Si: silicon with 1 B added and 3 Si removed, in charge state −1, structure 183dfd
functional: DFT (r2SCAN)
relative energy (starting structure = 0): -2.61 eV

HfO2: monoclinic HfO2 with 4 O added, structure 783c5f
functional: DFT (r2SCAN)
relative energy (starting structure = 0): -0.83 eV